Simulation summary

1. a-Ca0.6La0.4O1.2 gate dielectric on 4H-SiC: dielectric-dependent PBE0 (remark: a learned potential made the glass) computed band gap of the dielectric 4.684 eV
2. a-Nb0.6Si0.4O2.3 gate dielectric on 4H-SiC: dielectric-dependent PBE0 (remark: a learned potential made the glass) computed band gap of the dielectric 6.138 eV
3. amorphous Ga0.8Tm0.2O1.5 on GaN: dielectric-dependent PBE0 (remark: a learned potential made the glass; 4f levels left out) computed band gap of the dielectric 4.902 eV
4. a-Mg0.8Al0.2O1.1 gate dielectric on Ge: dielectric-dependent PBE0 (remark: a learned potential made the glass; this method failed its lab check) computed band gap of the dielectric 6.067 eV
5. a-Be0.7Ta0.3O1.45 gate dielectric on 4H-SiC: dielectric-dependent PBE0 (remark: a learned potential made the glass) computed band gap of the dielectric 6.505 eV
6. a-InPrO3 gate dielectric on GaN: dielectric-dependent PBE0 (remark: a learned potential made the glass; 4f levels left out) computed band gap of the dielectric 3.830 eV
7. a-Ta0.8B0.2O2.3 gate dielectric on GaN: dielectric-dependent PBE0 (remark: a learned potential made the glass) computed band gap of the dielectric 5.851 eV
8. amorphous B0.7Al0.3O1.5 on Si: dielectric-dependent PBE0 (remark: a learned potential made the glass; this method failed its lab check) computed band gap of the dielectric 9.244 eV
9. a-Sn0.6Nb0.4O1.34N0.57 gate dielectric on Si: dielectric-dependent PBE0 (remark: a learned potential made the glass; this method failed its lab check) computed band gap of the dielectric 2.964 eV
10. a-Sc0.6Hf0.4O1.7 gate dielectric on 4H-SiC: dielectric-dependent PBE0 (remark: a learned potential made the glass) computed band gap of the dielectric 6.102 eV
11. a-Si0.6Hf0.4O1.45N0.36 gate dielectric on monolayer WS2: dielectric-dependent PBE0 (remark: a learned potential made the glass; this method failed its lab check) computed band gap of the dielectric 6.303 eV
12. a-Ba0.7Si0.3O1.3 gate dielectric on 4H-SiC: dielectric-dependent PBE0 (remark: a learned potential made the glass) computed band gap of the dielectric 5.482 eV
13. a-Zr0.9Sr0.1O1.9 gate dielectric on 4H-SiC: dielectric-dependent PBE0 (remark: a learned potential made the glass) computed band gap of the dielectric 5.573 eV
14. a-Y0.7Al0.3O1.09N0.27 gate dielectric on GaSb: dielectric-dependent PBE0 (remark: a learned potential made the glass; this method failed its lab check) computed band gap of the dielectric 4.461 eV
15. a-Sr0.6Sc0.4O1.2 gate dielectric on 4H-SiC: dielectric-dependent PBE0 (remark: a learned potential made the glass) computed band gap of the dielectric 4.940 eV
16. a-Er0.6Sc0.4O1.5 gate dielectric on InAlAs2: dielectric-dependent PBE0 (remark: a learned potential made the glass; this method failed its lab check; 4f levels left out) computed band gap of the dielectric 5.768 eV
17. a-Si0.9Hf0.1O1.22N0.52 gate dielectric on GaN: dielectric-dependent PBE0 (remark: a learned potential made the glass) computed band gap of the dielectric 6.613 eV
18. a-Sr0.6Zn0.4O gate dielectric on monolayer MoSe2: dielectric-dependent PBE0 (remark: a learned potential made the glass; this method failed its lab check) computed band gap of the dielectric 4.112 eV
19. amorphous Nd0.6B0.4O1.09N0.27 on GaN: dielectric-dependent PBE0 (remark: a learned potential made the glass; 4f levels left out) computed band gap of the dielectric 5.191 eV
20. a-AlO1.29N0.14 gate dielectric on Si: dielectric-dependent PBE0 (remark: a learned potential made the glass; this method failed its lab check) computed band gap of the dielectric 6.479 eV
21. a-Ga0.7Nb0.3O1.8 gate dielectric on Si: dielectric-dependent PBE0 (remark: a learned potential made the glass; this method failed its lab check) computed band gap of the dielectric 5.902 eV
22. a-Y0.7Si0.3O1.65 gate dielectric on monolayer MoS2: dielectric-dependent PBE0 (remark: a learned potential made the glass; this method failed its lab check) computed band gap of the dielectric 6.551 eV
23. amorphous Ga2Si2O7 on InGaAs2: dielectric-dependent PBE0 (remark: a learned potential made the glass; this method failed its lab check) computed band gap of the dielectric 6.837 eV
24. a-Al2Hf2O7 gate dielectric on GaN: dielectric-dependent PBE0 (remark: a learned potential made the glass) computed band gap of the dielectric 6.642 eV